According to PET-MAD-S 1.6 (machine-learned potential), the (100) surface of Nb3N in Pnma (8.2 Å film) has a γ_surf of 2.5 J m-2.
At the PBEsol level, a (100)-oriented GaMg surface in Cmcm (9.8 Å thin film) shows a γ_surf of 0.8 J m-2.